DFT results

OH-terminated amorphous HfO2 (6.7 OH nm⁻²), reaction O-H* + HfCpCl3 → O-HfCl3* + CpH (HfCpCl3 = trichloro(cyclopentadienyl)hafnium) at a full inhibitor layer of acetic acid (bound by AcOH + OH* → C2H3O2* + H2O; 6.7 per nm²), less one molecule per cell,, 1.19 nm² cell / HSE06-D3(BJ)//r²SCAN+rVV10 (remark: not checked against measurements; a surface atom is drawn up, over an unknown barrier; one patch of a glass that a learned potential made) / reaction energy to the adsorbed products, relative to the separated reactants -0.60 eV / reaction energy from the separated reactants to the separated products -0.17 eV